tetragonal Ag2BeGeS4 (I-4, no. 82) / HSE06 hybrid DFT / enthalpy of formation: -0.5 eV/atom
tetragonal Mg24HgZn7O32 (P-42m, no. 111) / HSEsol / enthalpy of formation: -2.5 eV/atom
tetragonal RbIn9As8Te2 (I-4m2, no. 119) / r²SCAN+rVV10 / enthalpy of formation: -0.5 eV/atom
monoclinic Cu2MgGeO4 (P2/m, no. 10) / HSE06 hybrid DFT / enthalpy of formation: -1.6 eV/atom